Computed values

| compound | space group | system | theory | remark | result |
|---|---|---|---|---|---|
| gas-phase reaction Mg(SiMe3)2 → Mg(SiMe3) + SiMe3 | - | - | a collision-limit estimate on ωB97M-V//PBE0-D3(BJ) | not checked against measurements | upper bound on log10(k∞/s⁻¹) at 200 °C -6.5; upper bound on log10(k∞/s⁻¹) at 300 °C -2.0; upper bound on log10(k∞/s⁻¹) at 400 °C 1.1 |
| Sn-doped polar orthorhombic (Pca2_1) Hf₀.₅Zr₀.₅O₂ with Sn on 6.25% of the cation sites and uncompensated vacancies on 1.56% of the O sites | - | stress-free, single Hf₁₅Zr₁₅Sn₂O₆₃ special quasirandom structure, collective polarization reversal through the nonpolar tetragonal intermediate | DFT (LDA) | not checked against measurements | polarisation switching barrier 51.1 meV per formula unit; energy of the polarization-reversed state with respect to the starting state, for a fixed dopant arrangement 29.7 meV per formula unit; P_s along c (ΔP/2) 51.5 μC/cm² |
| gaseous Mo(OMe)3⁺ | - | singlet, cation of: trimethoxomolybdenum | B2GP-PLYP-D3(BJ)//ωB97X-D3(BJ) | a ground state's spin is unsure | electronic energy of the triplet state with respect to the singlet state 0.20 eV |
| the coincidence interface of Al(111) with Al2-terminated α-Al2O3(0001) | - | matched at 3:1 surface cells, rotated by 30°, Al2O3 strained by 2.8% and 2.8% | DFT (r2SCAN) | not checked against measurements; an idealized interface; the interface's composition is only metastable | energy per unit area to cleave the Al just behind its interfacial layer 1.67 J m⁻² |
| gaseous tin tetrabromide (SnBr4) | - | Sn atom (bonded to 4 Br), molecule in isolation | RPBE ΔSCF on r2SCAN+rVV10 geometries | its calibration, in a metal, may not carry over | vacuum-referenced Sn 3d5/2 core-level binding energy calibrated against one experimental peak 494.17 eV |
| fourth intermediate in the aqueous cleavage of the Si-N bond of Si(NH2)2F-N(SiH3)2 (a cluster model of silicon nitride) by H3PO4 | - | 3 further explicit waters, etchant at 1 mol/L, associative path; at this point: adduct | B3LYP-D4/C-PCM | - | d(Si–N) for the bond to the leaving group 1.824 Å |
| SiBrCl adsorbed on Si-terminated Mo3Si(110) | - | - | r2SCAN+rVV10//rev-vdW-DF2 | the same calculation in rev-vdW-DF2 missed its lab check | E_f (vs. HCl(g), SiH₄(g), HBr(g), H₂(g)) -2.70 eV |
| amorphous In-Ga-Zn oxide (In:Ga:Zn = 1:3:2) | - | O atom (bonded to 1 In, 2 Ga and 1 Zn; 3.46 Å from the defect) at interstitial H (charge +1; as a hydroxyl; nearest metals Zn at 2.4 Å, Ga at 2.4 Å, In at 2.7 Å, Zn at 3.1 Å and In at 3.1 Å) | DFT (r2SCAN) | such values missed their lab check; a learned potential made the glass | electric quadrupole coupling constant C_Q of the O-17 nucleus 1.62 MHz; asymmetry η_Q of the quadrupole coupling tensor 0.33 |
| wurtzite AlN doped with Y (16.7% of all cation sites), with the dopants restricted to alternating c-planes | - | Al₄₀Y₈N₄₈ supercell, zero stress, monodomain | hybrid DFT (HSE06) | not checked against measurements | piezoelectric stress coefficient e33 1.63 C/m²; piezoelectric stress coefficient e31 -0.59 C/m²; piezoelectric stress coefficient e15 -0.40 C/m²; substrate-clamped piezoelectric coefficient (e31,f) -1.24 C/m² |
| amorphous SiO₂ film surface with an areal OH density of 4.1/nm² | - | MoO2Cl2 adsorbed on a full inhibitor layer of butylphosphonic acid (bound by BuPO3H2 + OH* → PC4H10O3* + H2O; 3.4 per nm²), less one molecule per cell,, at a gas pressure of 10 Pa, in a 1.45 nm² simulation cell | transition-state theory on r2SCAN+rVV10 | not checked against measurements; one patch of a glass that a learned potential made; the slab has a lower form; with estimated vibrations | log10(θ) at adsorption-desorption equilibrium for the intact molecule, 400 °C, reactions ignored -4.9 |
| NH₃ adsorbed on C54-TiSi₂(111) with Si termination | - | - | detailed balance with unit sticking on r2SCAN+rVV10//rev-vdW-DF2 | the same calculation in rev-vdW-DF2 missed its lab check on binding energies | log10 of the desorption rate constant in s⁻¹ at 200 °C 8.8; log10 of the desorption rate constant in s⁻¹ at 300 °C 10.0; log10 of the desorption rate constant in s⁻¹ at 400 °C 10.8 |
| amorphous 1:3:6 indium-gallium-zinc oxide | - | Zn atom (bonded to 4 O; 3.11 Å from the defect) at interstitial H (charge -1; as H on metal; nearest metals Zn at 1.6 Å, Zn at 1.6 Å, In at 2.7 Å, Zn at 3.1 Å and Zn at 3.2 Å) | HSE06 on r2SCAN geometries | such values missed their lab check; a learned potential made the glass; usually not the lowest form at this charge; includes a lasting rearrangement of the glass | ⁶⁷Zn C_Q 12.4 MHz |
| the gas-phase dissociative ionization e⁻ + ZrCl3(OtBu) → ZrCl2(OtBu)⁺ + Cl + 2 e⁻ | - | - | PBE0-D3(BJ)//ωB97X-D3(BJ) | not checked against measurements | thermodynamic threshold energy at 0 K 11.88 eV |
| clean W(110) surface | - | C atom (in CH3; bonded to 3 H, and to 3 W of the surface; one of 2 alike) of reacted GaMe3 (split into CH3Ga (on W) and 2 × CH3 (on W)), adsorbate coverage of 0.88 per nm² | r2SCAN ΔSCF on r2SCAN+rVV10 geometries | not checked against measurements; other products may be lower | C 1s core-level shift (CLS) referenced to C with 3 H and one Ga as bonded neighbors in the free TMGa molecule, corrected by adding the work function of the adsorbate-free surface -0.29 eV; initial-state part of the C 1s shift (relative to C bonded to 3 H and Ga in gaseous GaMe3, after adding the adsorbate-free surface's work function) 2.78 eV; final-state (screening) part of the C 1s shift (relative to C bonded to 3 H and Ga in gaseous GaMe3, after adding the adsorbate-free surface's work function) -3.07 eV |
| P segregated at the Σ7 (213̄0)[0001] symmetric tilt grain boundary in hcp Ru | - | most stable interstitial segregation site, A = 0.61 nm² per solute atom | DFT (r2SCAN) | this method missed its lab check | dopant or impurity segregation energy, bulk Ru substitutional site as zero (negative if trapped) -1.65 eV |
| P42/nmc tetragonal HfO₂ containing 3.12% aluminum and 3.12% tantalum on the metal sites | - | zero pressure, one Hf₃₀AlTaO₆₄ SQS | DFT-PBEsol | the same calculation in r2SCAN+rVV10 missed its lab check; the tetragonal cell is distorted, and is tetragonal only on average; the cell is held, and may deform if free; functionals disagree widely | mean strain-clamped static permittivity, electronic plus ionic 29.5; lowest principal clamped static permittivity ε^S 18.5; intermediate principal static dielectric constant at constant strain 24.4; greatest principal value of the static relative permittivity tensor at zero strain change 45.7 |
| an isolated pair of neutral H and Lu atoms | - | lowest electronic state found, spin-unrestricted | scalar-relativistic r2SCAN | - | ⟨S^2⟩ at 0.07 Å separation 2.02; ⟨S^2⟩ at 0.1 Å separation 2.10; ⟨S^2⟩ at 0.125 Å separation 2.10; ⟨S^2⟩ at 0.15 Å separation 2.10; ⟨S^2⟩ at 0.2 Å separation 2.08; ⟨S^2⟩ at 0.25 Å separation 2.07 |
| the gas-phase reaction Ti(NMe2)2(OiPr)2 → Ti(NMe2)2(OiPr) + OiPr | - | - | CCSD(T)//PBE0-D3(BJ) | not checked against measurements | bond dissociation enthalpy (BDE) at 298 K 451.1 kJ/mol |
| Mo₅Si₃ | I4/mcm | - | RPBE + defect scattering theory | not checked against measurements; this defect holds the excess only below a site fraction of about 6e-06 at 400 °C | residual resistivity per at.% of excess Si, dilute limit, with Mo vacancies on the 4b Mo site 110 μΩ·cm |
| dissociative electron capture by gaseous SiHF to give SiH + F⁻ | - | - | r2SCAN-D4//ωB97X-D3(BJ) | not checked against measurements | thermodynamic threshold energy at 0 K 2.76 eV |
| O-site Bi in free-standing BiOCl single layer | - | - | r2SCAN+rVV10 | the same atoms are lower as another defect; one charge is never the lowest in HSE06 (negative U); such values missed their lab check | E(1+/0) - E_VBM 2.06 eV; E_CBM - E(1+/0) 1.14 eV; (+1/0) transition level referenced to vacuum -5.65 eV; E(0/1-) - E_VBM 1.88 eV; E_CBM - E(0/1-) 1.32 eV; (0/-1) transition level referenced to vacuum -5.83 eV |
| the fcc Rh(111) / about 5 Å of melt-quenched TaN / fcc Rh(111) junction | - | the lowest in energy of 3 small samples, listed from the bottom up, close-packed rows parallel, the two leads aligned | DFT (r2SCAN) | a learned potential made the glass | mean Bader charge of the interlayer's Ta atoms 2.03 e; mean Bader charge of the interlayer's N atoms -1.59 e |
| gas-phase dissociative electron attachment e⁻ + Mo(NCMe) → Mo⁻ + MeCN | - | NCMe: acetonitrile | CCSD(T)//ωB97X-D3(BJ) | not checked against measurements | thermodynamic threshold energy at 0 K -0.10 eV |
| AlN | - | N_Al, charge +1, spin 1/2, about Cs symmetry, nucleus: N with 1 N at 1.45 Å and 3 Al at 1.98 to 2.09 Å, 1.45 Å from the atom with the most spin, mean of 2 alike | DD-PBE0 on HSE06 geometries | - | isotropic hyperfine parameter A_iso of ¹⁴N 1.70 MHz; ¹⁴N anisotropic hyperfine constant b (A∥ = a + 2b) 4.62 MHz; quadrupolar coupling constant C_Q for nitrogen-14 5.95 MHz; local spin population from Voronoi analysis 0.071 electrons |